In₅Ga₃Te₄Se₄ (#8), neutral gallium-on-indium antisite defect (site 1 of 5), 48-atom cell / r2SCAN+D3(BJ) / mean radial shift ⟨Δr⟩ of the defect's first neighbours (negative if inward) -0.142 angstrom / largest atomic shift in the host crystal 0.189 angstrom
NbW₅Mo₂ (#139), titanium atom occupying a niobium lattice site, 1 in 4 / PET-MAD-S 1.6 (machine-learned potential) / ΔE_sub -0.4 eV
ScAlO₃ perovskite, (100) facet, 10.4 Å film / WC / conduction band minimum below the vacuum level 3.1 eV
TiTaNiAl₅ (#123), germanium atom occupying an aluminum lattice site (next to 8 Al and 4 Ta), 1 in 20 / DFT (r2SCAN) / density of states within about 0.4 eV of the Fermi energy 0.575 states/eV per atom / spin polarization around the Fermi energy 4.31 % / net spin magnetic moment per cell 5.979 μB / maximum local spin moment 0.620 μB